{"compound": "rhombohedral B2NP", "space_group": "No. 160", "system": "(0001) plane strained biaxially by +2%", "method": "SevenNet-0 (machine-learned potential)", "lowest optical phonon at the zone centre (negative if imaginary) [cm⁻¹]": 266.2}
{"compound": "orthorhombic Gd2GeSi", "space_group": "No. 38", "method": "PET-OMat-S (machine-learned potential)", "lowest optical phonon at the zone centre (negative if imaginary) [cm⁻¹]": 82.50}
{"compound": "monoclinic Fe2CoNiB4", "space_group": "No. 6", "method": "PET-OMat-S (machine-learned potential)", "lowest optical phonon at the zone centre (negative if imaginary) [cm⁻¹]": 190.9}
{"compound": "orthorhombic ZnSiO3", "space_group": "No. 62", "method": "rigid-ion Morse (force field)", "lowest optical phonon at the zone centre (negative if imaginary) [cm⁻¹]": 105.5}
{"compound": "cubic RhAl3", "space_group": "No. 221", "method": "optB88-vdW", "lowest optical phonon at the zone centre (negative if imaginary) [cm⁻¹]": 117.4}
{"compound": "tetragonal SnGeO4", "space_group": "No. 119", "system": "uniaxial strain ε = +1.2% along [001]", "method": "PBE+D3(BJ)", "lowest optical phonon at the zone centre (negative if imaginary) [cm⁻¹]": 135.1}
{"compound": "rhombohedral ReSSe", "space_group": "No. 160", "method": "rVV10", "lowest optical phonon at the zone centre (negative if imaginary) [cm⁻¹]": 155.9}
{"compound": "orthorhombic HfSi", "space_group": "No. 65", "system": "using the TiSi cell parameters", "method": "PET-MAD-S 1.6 (machine-learned potential)", "lowest optical phonon at the zone centre (negative if imaginary) [cm⁻¹]": 160.1}